DFT results

trigonal Pt2Au in P-3m1, no. 164 by r2SCAN meta-GGA -> volume 16.0 Å³/atom
monoclinic Ga2AlTe3 in C2/m, no. 12, neutral Xe_i, 36 atoms per supercell by r2SCAN+D3(BJ) -> calculated largest spacing between adjacent energy levels near the Fermi level 0.795 eV, calculated occupied-unoccupied gap 0.795 eV